Calculated properties

An In atom (bonded to 4 O at 2.01 to 2.07 Å) in low-density non-crystalline InGaZnO4 (mass density 4.75 g/cm³) (defect-free, quenched sample 2) was studied in r2SCAN (remark: such values missed their lab check, which had only other elements; a learned potential made the glass), where its quadrupole coupling C_Q of ¹¹⁵In equals 258 MHz and its field-gradient asymmetry η equals 0.70.